2H-SiC in P6_3mc was studied in DFT-r2SCAN, where its energy relative to the P3m1 phase equals 3.86 meV/atom.